2H-stacked MoS2 (P63/mmc) in which ruthenium substitutes for 4.17% of the molybdenum atoms (impurity density 7.7×10²⁰ cm⁻³), no SOC, bulk layered, periodic neutral dopants at the undoped r2SCAN+rVV10 lattice constants, mm2 site
functional: r2SCAN on r2SCAN+rVV10 geometries
remark: not checked against measurements; another form is close in energy, and other methods may prefer it
ΔEC on doping, lowest sublevel of the split edge: -0.165 eV
unfolded spectral weight of the lowest component of the split conduction band minimum: 13 %
change in energy on doping of the second-lowest level arising from the conduction band edge splitting: 0.022 eV
spectral weight of the first excited sublevel of the split conduction band minimum (CBM): 64 %
energy shift due to doping of the third-lowest-lying level of the split conduction band bottom: 0.143 eV
SW of the third-lowest conduction-band-edge sublevel: 8 %

GaN (gallium mononitride), N–B defect pair (N_i–B_Ga), charge -1, Cs symmetry, local vibrational mode: the 3rd highest of 10, shared by the defect's N and B
functional: RPBE at r2SCAN's lattice
mode frequency (harmonic): 815 cm^-1

clean Mo(110), ordered monolayer of the alcohol C8H18O (R-OH → RO* + ½ H2, R = octyl), packing density 4.77 molecules/nm², 1 per supercell
functional: r2SCAN+rVV10 on rev-vdW-DF2 geometries
remark: not checked against measurements
per-molecule reaction energy ΔEr (from the uncoated surface and gaseous reactant, ΔEr < 0 favorable): -2.34 eV
bare-substrate work function: 4.76 eV

α-quartz SiO2(0001) with 9.7 geminal silanols per nm², after adding 2.8 HF per nm², one impact of a neutral 50 eV Ar atom, incident along the normal, on a line that passes 1.49 Å from H 2.4 Å above the top and 1.65 Å from O 1.6 Å above the top, slab at 0 K, depths below the host's highest atom, negative above it
functional: r2SCAN molecular dynamics
remark: one trajectory, not a mean
distance from the impinging particle to its closest neighbor after 27.6 fs of simulation time: 1.49 Å
distance from the impinging particle to its closest neighbor after 29.6 fs of simulation time: 1.47 Å
distance from the impinging particle to its closest neighbor after 47.8 fs of simulation time: 1.96 Å
distance from the impinging particle to its closest neighbor after 94.3 fs of simulation time: 2.45 Å
distance from the impinging particle to its closest neighbor after 175 fs of simulation time: 2.25 Å
distance from the impinging particle to its closest neighbor after 252.1 fs of simulation time: 2.95 Å